Within ωB97M-V/SMD//B3LYP-D4, the In(OH)$_{2}$(H$_{2}$O)-OIn(OH)$_{2}$(H$_{2}$O) cluster model of In$_{2}$O$_{3}$ at the first transition state of indium–oxygen bond scission by HF$_{2}$⁻ in water (3 further explicit waters, etchant at 1 mol/L, a path on which the metal first binds the new group; at this point: In-F forms) is found to have a WBI of the In–O bond to the leaving group of 0.43, a partial charge on the central In from IAO population analysis of 1.62 e, an IAO partial charge of the leaving oxygen atom of -0.92 e and a Wiberg bond order (WBO) of the forming indium–fluorine bond of 0.09.
Within ωB97M-V/SMD//B3LYP-D4, the first activated complex formed as H$_{3}$PO$_{4}$ splits the indium–oxygen bond of In(OH)$_{2}$(H$_{2}$O)-OIn(OH)$_{2}$(H$_{2}$O) (a cluster mimicking In$_{2}$O$_{3}$) in aqueous solution (3 further explicit waters, etchant at 1 mol/L, a path on which the metal first binds the new group; at this point: In-O forms) is found to have a WBI of the In–O bond to the leaving group of 0.40, a partial charge on the central In from IAO population analysis of 1.60 e, an IAO partial charge of the leaving oxygen atom of -0.91 e and a Wiberg bond order (WBO) of the forming indium–oxygen bond of 0.10.
the first intermediate in the aqueous cleavage of the In-O bond of [In(OH)3-OSi(OH)3]⁻ (a cluster model of a silicate of In) by H3PO4 (3 further explicit waters, etchant at 1 mol/L, a path on which the metal first binds the new group; at this point: with the bond whole and a new group other than water on the metal) was studied in ωB97M-V/SMD//B3LYP-D4, where its WBI of the In–O bond to the leaving group equals 0.44, its partial charge on the central In from IAO population analysis equals 1.56 e and its IAO partial charge of the leaving oxygen atom equals -1.05 e.
Within ωB97M-V/SMD//B3LYP-D4, the intermediate in the aqueous cleavage of the In-O bond of In(OH)2(H2O)-OGa(OH)2(H2O) (a cluster model of an oxide of In, Ga, Zn or Sn, such as IGZO or ITO) by HF (3 further explicit waters, etchant at 1 mol/L, a path on which the metal first binds the new group; at this point: with the bond whole and a new group other than water on the metal) is found to have a WBI of the In–O bond to the leaving group of 0.34, a partial charge on the central In from IAO population analysis of 1.61 e, an IAO partial charge of the leaving oxygen atom of -0.85 e and a Wiberg bond order of the new In–F bond of 0.44.
the first intermediate in the aqueous cleavage of the In-O bond of [In(OH)3-OSi(OH)3]⁻ (a cluster model of a silicate of In) by HF (3 further explicit waters, etchant at 1 mol/L, a path on which the metal first binds the new group; at this point: with the bond whole and a new group other than water on the metal) was studied in ωB97M-V/SMD//B3LYP-D4, where its WBI of the In–O bond to the leaving group equals 0.43, its partial charge on the central In from IAO population analysis equals 1.60 e, its IAO partial charge of the leaving oxygen atom equals -1.07 e and its Wiberg bond order of the new In–F bond equals 0.35.
Within ωB97M-V/SMD//B3LYP-D4, In(OH)$_{2}$(H$_{2}$O)-OGa(OH)$_{2}$(H$_{2}$O) in water (before any attack on the bond shown by the dash, its lowest tautomer has a proton moved) is found to have a WBI of the In–O bond to the leaving group of 0.37, a partial charge on the central In from IAO population analysis of 1.69 e, an IAO partial charge of the leaving oxygen atom of -0.87 e, an energy of the highest occupied molecular orbital of -10.788 eV and a LUMO level (possibly a diffuse orbital) of -0.016 eV.
the first activated complex formed as HF splits the indium–oxygen bond of InF$_{2}$(H$_{2}$O)-OIn(OH)$_{2}$(H$_{2}$O) (a cluster mimicking In$_{2}$O$_{3}$) in aqueous solution (3 further explicit waters, etchant at 1 mol/L, a path on which the metal first binds the new group; at this point: In-F forms) was studied in ωB97M-V/SMD//B3LYP-D4, where its WBI of the In–O bond to the leaving group equals 0.42, its partial charge on the central In from IAO population analysis equals 1.69 e, its IAO partial charge of the leaving oxygen atom equals -0.89 e and its Wiberg bond order (WBO) of the forming indium–fluorine bond equals 0.08.
the transition state in the aqueous cleavage of the In-O bond of In(OH)2(H2O)-OIn(OH)2(H2O) (a cluster model of In2O3) by acid hydrolysis with H3O⁺ (3 further explicit waters, etchant at 1 mol/L, hydrolysis; at this point: In-O breaks) was studied in ωB97M-V/SMD//B3LYP-D4, where its WBI of the In–O bond to the leaving group equals 0.08, its partial charge on the central In from IAO population analysis equals 1.65 e and its IAO partial charge of the leaving oxygen atom equals -0.91 e.